First-principles data

HSE06 hybrid DFT predicts that Cr substituting for Ni in delta-Al3Ni2 (P-3m1) (1 in 12) has a near-Fermi-level density of states (DOS, window half-width ≈ 0.4 eV) of 0.222 states/eV per atom, a spin polarization near the Fermi level of -0.62 %, a total spin magnetic moment of the cell of 3.884 μB and a largest local magnetic moment (spin contribution) of 3.440 μB.

sX-LDA predicts that Hg4Zn2Se3Te3 (P3m1) has a calculated gap between the highest occupied and lowest unoccupied levels of 0.000 eV.

MACE-MPA-0 (machine-learned potential) gives a substitutional Al impurity at the Zn site (site 1 of 2) in orthorhombic Mg3CdZn2O6 (No. 25) (1 of 8 replaced) an energy of substitution of -3.3 eV.

MACE-MPA-0 (machine-learned potential) gives tetragonal Fe5Co4Pd (No. 83) a V/N of 12 Å3/atom.

r2SCAN meta-GGA gives a neutral Sb vacancy in K2LiSb (Cmcm) (32-atom cell) a total spin magnetic moment of the cell of 1 μB and a largest local magnetic moment (spin contribution) of 0.058 μB.

PBEsol+D3(BJ) gives monoclinic CsHg2TlTe2Se2 (No. 5) a median energy of optical transitions of 3.153 eV and a mixing energy relative to CsHg2TlTe4 and CsHg2TlSe4 in the I222 structure of 10.40 meV/atom.

EAM (force field) gives tetragonal CoAgCu4 (No. 99) a C44 of 58.10 GPa, a ν_VRH of 0.363, an isotropic aggregate VP of 4.253 km/s, a polycrystalline shear wave velocity of 1.971 km/s and a θD^el of 282.0 K.

HSE06 hybrid DFT predicts that the cubic BaNiSn (001) surface (No. 198) (10.3 Å thick film) has a calculated band-gap energy of 0.0 eV.

HSE06 hybrid DFT predicts that the (10-10) surface of ScV2B6 (P6/mmm) (18.1 Å film) has a near-Fermi-level density of states (DOS, window half-width ≈ 0.2 eV) of 0.191 states/eV per atom.

WC gives hexagonal Ti2PtPdGa2 (No. 187) a near-Fermi-level density of states (DOS, window half-width ≈ 0.4 eV) of 0.698 states/eV per atom.

optB88-vdW gives tetragonal ordered W0.5Mo0.5Ge0.5Si1.5 (No. 99) a near-Fermi-level density of states (DOS, window half-width ≈ 0.4 eV) of 0.155 states/eV per atom.

DFT (PBEsol) predicts that the (10-10) surface of Mg2Ga (R32) (7.7 Å film) has a near-Fermi-level density of states (DOS, window half-width ≈ 0.2 eV) of 0.378 states/eV per atom.

HSE06 hybrid DFT predicts that hexagonal Ni3Si (trinickel silicide) (No. 194) has a near-Fermi-level density of states (DOS, window half-width ≈ 0.4 eV) of 0.372 states/eV per atom.

DFT (PBEsol) predicts that Zr3Rh2PdAl3 (P-62m) has a K0 of 156 GPa.

PET-OMat-S+D3(BJ) (machine-learned potential) predicts that Zn substituting for Al (site 2 of 2) in GaAl3N4 (P-4m2) (1 in 24) has an energy of substitution of 3.7 eV.

PET-OMat-S (machine-learned potential) predicts that the tetragonal ordered MgIn0.8Al0.2 (110) surface (No. 123) (8.9 Å thick film) has a surface formation energy of 0.5 J/m².

WC predicts that orthorhombic MgSc3Zn (No. 63) has a calculated band-gap energy of 0.0 eV.

PBEsol+DMFT gives the tetragonal Cr4Fe5 (100) surface (No. 139) (8.3 Å thick film) a largest long-lived d-shell local moment in the paramagnetic state of 4.139 μB and a maximum short-time (τ = 0) d-shell moment of 4.271 μB.

r2SCAN meta-GGA gives a substitutional Fe impurity at the Ir site in half-Heusler ZrIrAs (1 of 8 replaced) a total spin magnetic moment of the cell of 1 μB and a largest local magnetic moment (spin contribution) of 1.386 μB.

r2SCAN+SOC gives the cubic Ti2MoPd (110) surface (No. 225) (4.4 Å thick film) a surface formation energy of 2.2 J/m².

WC gives rhombohedral ordered Mg0.5Zn0.5Al2O4 (No. 160) a calculated widest band gap in the vicinity of the Fermi level of 3.340 eV and a calculated gap between the highest occupied and lowest unoccupied levels of 3.340 eV.

r2SCAN+rVV10 predicts that the (11-20) surface of NiAs-type CoSb (P63/mmc) (9.6 Å film) has an electron work function of 4.9 eV.

HISS predicts that the orthorhombic CuBiS2 (100) surface (No. 43) (3.8 Å thick film) has an E_vac − E_VBM of 5.3 eV.

r2SCAN meta-GGA predicts that monoclinic ordered Cd0.5Zn0.5Se0.75Te0.25 (No. 6) has a unit-cell edge length a of 6.984 Å, a length of lattice vector b of 4.242 Å, a unit-cell edge length c of 7.338 Å and a lattice angle β of the conventional cell of 90.01 deg.

optB88-vdW predicts that a (010)-oriented surface of orthorhombic Hf2N (dihafnium nitride) (No. 58) (5.4 Å thick film) (remark: doubtful: it includes the strain energy of another functional's geometry) has a surface formation energy of 2.6 J/m².

HSE06 hybrid DFT predicts that RbNbI2Cl4 (P-1) (remark: doubtful) has an effective mass of electrons of 1.76 m₀.

HISS predicts that a sheet of IrSF (P3m1) (4 layers) has a calculated Eg (direct) of 1.872 eV.

CAM-B3LYP gives monoclinic Sr4Sn4O11 (No. 6) a calculated gap between the highest occupied and lowest unoccupied levels of 2.999 eV.

r2SCAN meta-GGA predicts that monoclinic TaNb2MoGe8 (No. 6) has a unit-cell edge length a of 6.465 Å, a length of lattice vector b of 3.477 Å and a unit-cell edge length c of 8.878 Å.

DFT (PBEsol) gives the (101) surface of ZrPd5In4 (P4/mmm) (13.0 Å film) a near-Fermi-level density of states (DOS, window half-width ≈ 0.2 eV) of 0.493 states/eV per atom.

r2SCAN meta-GGA predicts that a substitutional Cr impurity at the Mo site in hexagonal W2MoTe6 (No. 187) (1 of 4 replaced) (remark: doubtful: it includes the strain energy of another functional's geometry) has an energy of substitution of 1.1 eV.

r2SCAN+rVV10 gives PbGe2F6 (C2/m) a calculated band-gap energy of 3.6 eV.